First-principles data

Task: estimate the DFT (r2SCAN) result for hexagonal Pd2Co3In3 (space group P-62m).
Answer: density 9.132 g/cm³, mean distance to the nearest neighbour 2.552 Å, lattice constant a 6.339 Å, lattice constant c 3.836 Å and mean distance from the Co site to its 12 nearest neighbours 2.931 Å

Q: What does DFT (r2SCAN) give for orthorhombic SrLaCu (space group Cmcm)?
A: The density is 4.583 g/cm³, the mean distance to the nearest neighbour is 3.098 Å, the lattice constant a is 4.001 Å, the lattice constant b is 23.65 Å, the lattice constant c is 4.442 Å and the mean distance from the Sr site to its first shell of neighbours is 3.613 Å.

Q: What does DFT (r2SCAN) give for L12 TiIr3 ((001) in-plane biaxial strain of +2%)?
A: The density is 17.79 g/cm³, the mean distance to the nearest neighbour is 2.725 Å, the shortest distance from Ti to its first shell of neighbours is 2.725 Å, the longest distance from Ti to its first shell of neighbours is 2.777 Å and the strain normal to the (001) plane is -1.903 %.

Task: estimate the DFT-PBEsol result for rhombohedral Pb4MgS4Se (space group R-3m).
Answer: density 7.169 g/cm³, mean distance to the nearest neighbour 2.874 Å, lattice constant a 4.092 Å, lattice constant c 50.80 Å and mean distance from the Mg site to its 6 nearest neighbours 2.714 Å

Q: What does DFT (r2SCAN) give for monoclinic SnHfSi2O7 (space group C2)?
A: The density is 5.548 g/cm³, the mean distance to the nearest neighbour is 1.723 Å, the lattice constant a is 7.013 Å, the lattice constant b is 8.668 Å, the lattice constant c is 4.661 Å and the β of the conventional cell is 100.5 °.

Q: What does hybrid DFT (HSE06) give for monoclinic Pb2Ge2SeSTe2 (space group Pm)?
A: The density is 6.671 g/cm³, the lattice constant a is 7.570 Å, the lattice constant b is 4.239 Å, the lattice constant c is 7.603 Å, the β of the conventional cell is 109.1 ° and the mean distance from the Ge site to its 6 nearest neighbours is 2.969 Å.

Q: What does DFT (r2SCAN) give for orthorhombic Si2GeP4 (space group Imma)?
A: The density is 3.381 g/cm³, the mean distance to the nearest neighbour is 2.324 Å, the lattice constant a is 6.975 Å, the lattice constant b is 7.113 Å, the lattice constant c is 10.01 Å and the mean distance from Ge to its 4 nearest neighbours is 2.450 Å.

Task: estimate the DFT (r2SCAN) result for cubic ordered Mg0.25Hg0.75Se (space group P-43m).
Answer: density 6.798 g/cm³, mean distance to the nearest neighbour 2.617 Å, lattice constant a 6.128 Å, mean distance from Mg to its 4 nearest neighbours 2.581 Å and mean distance from Hg to its 4 nearest neighbours 2.679 Å

Task: estimate the DFT (r2SCAN) result for tetragonal PbGe3 (space group P-4m2).
Answer: density 6.504 g/cm³, mean distance to the nearest neighbour 2.561 Å, lattice constant a 4.227 Å, lattice constant c 6.073 Å and mean distance from the Pb site to its 4 nearest neighbours 2.695 Å

Task: estimate the DFT (r2SCAN) result for rhombohedral LiCa2AgBr6 (space group R3).
Answer: density 3.872 g/cm³, mean distance to the nearest neighbour 2.785 Å, lattice constant a 7.137 Å, lattice constant c 19.67 Å and mean distance from the Br site to its 4 nearest neighbours 2.875 Å

Q: What does DFT (r2SCAN) give for hexagonal Mg3AuAl3Si2 (space group P-62m)?
A: The density is 4.282 g/cm³, the mean distance to the nearest neighbour is 2.623 Å, the lattice constant a is 6.683 Å, the lattice constant c is 4.081 Å and the mean distance from the Au site to its 9 nearest neighbours is 2.677 Å.

Q: What does DFT (r2SCAN) give for orthorhombic MgHgZn2O4 (space group Pmm2)?
A: The density is 6.700 g/cm³, the mean distance to the nearest neighbour is 1.995 Å, the lattice constant a is 3.281 Å, the lattice constant b is 6.705 Å, the lattice constant c is 4.728 Å and the mean distance from the Hg site to its 4 nearest neighbours is 2.257 Å.